Computed values

crystal, space group, system, functional, result
orthorhombic Ag-Al compound Ag5Al, "Cmmm, no. 65", -, r2SCAN+rVV10, density of states within about 0.4 eV of the Fermi level 0.290 states/eV per atom
hexagonal Nb5Ge3 (niobium germanide), "P63/mcm, no. 193", "neutral O in an interstitial position, 32-atom cell", DFT-PBEsol, density of states within about 0.4 eV of the Fermi level 0.610 states/eV per atom
trigonal LaAuZnAs2 (lanthanum gold zinc arsenide), "P3m1, no. 156", "neutral Zn vacancy, 45-atom cell", vdW-DF-C09, density of states within about 0.4 eV of the Fermi level 0.190 states/eV per atom
La3IrPd2Sn3, P-62m, "neutral La interstitial, 27-atom cell", hybrid DFT (HSE06), density of states within about 0.4 eV of the Fermi level 0.347 states/eV per atom
trigonal Fe-Co-Pt-Ni compound Fe2Co2PtNi, "P3m1, no. 156", -, DFT (r2SCAN), density of states within about 0.4 eV of the Fermi level 0.591 states/eV per atom; spin polarisation near the Fermi level -58.03 %; largest spin moment on one atom 3.110 μB
C15 TaCr2, -, "substitutional Mo impurity at the Cr site, 1 in 16", DFT (r2SCAN), density of states within about 0.4 eV of the Fermi level 0.959 states/eV per atom
tetragonal CuZnCr4S8 (copper zinc chromium sulfide), "I-4m2, no. 119", "neutral Cu self-interstitial, 28-atom cell", hybrid DFT (HSE06), density of states within about 0.4 eV of the Fermi level 0.171 states/eV per atom; spin polarisation near the Fermi level 67.41 %; net spin moment of the cell 23.03 μB; largest spin moment on one atom 2.945 μB
tetragonal La-Pt-Zn compound LaPt2Zn4, "P42/mnm, no. 136", -, DFT (r2SCAN), density of states within about 0.4 eV of the Fermi level 0.365 states/eV per atom
tetragonal Pt-Cu compound Pt7Cu5, "P4mm, no. 99", "substitutional Ni impurity at the Pt site (site 4 of 7), 7.14% Ni", DFT-PBEsol, density of states within about 0.4 eV of the Fermi level 1.033 states/eV per atom; spin polarisation near the Fermi level -6.83 %; net spin moment of the cell 1.617 μB; largest spin moment on one atom 0.627 μB
monoclinic Hf2TiNbSi8 (hafnium titanium niobium silicide), "Pm, no. 6", -, OFR2, density of states within about 0.4 eV of the Fermi level 0.363 states/eV per atom
tetragonal Mg-Au-Cu compound MgAuCu2, "P4/mmm, no. 123", -, DFT (r2SCAN), density of states within about 0.4 eV of the Fermi level 0.302 states/eV per atom
orthorhombic Ti-Cu-Al compound Ti3Cu4Al, "Pmm2, no. 25", -, hybrid DFT (HSE06), density of states within about 0.4 eV of the Fermi level 0.426 states/eV per atom
orthorhombic Sr-Zn-Ga-Sn compound SrZnGa2Sn, "Imm2, no. 44", "neutral Sn self-interstitial, 25-atom cell", DFT (r2SCAN), density of states within about 0.4 eV of the Fermi level 0.288 states/eV per atom
tetragonal Sc-Zr-Pd compound Sc3ZrPd12, "P4/mmm, no. 123", "substitutional Ta impurity at the Sc site (site 2 of 2), 1 in 6", DFT-PBEsol, density of states within about 0.4 eV of the Fermi level 0.435 states/eV per atom
orthorhombic Sr4Ga3Ge (strontium gallium germanide), "Pmm2, no. 25", "substitutional Ca impurity at the Sr site (next to 5 Ga and 2 Ge), 1 in 16", DFT (r2SCAN), density of states within about 0.4 eV of the Fermi level 0.593 states/eV per atom
tetragonal Sc-Hf-Pt compound Sc2HfPt9, "P4/mmm, no. 123", "neutral Pt vacancy (site 4 of 4), 24-atom cell", r2SCAN-L, density of states within about 0.4 eV of the Fermi level 0.515 states/eV per atom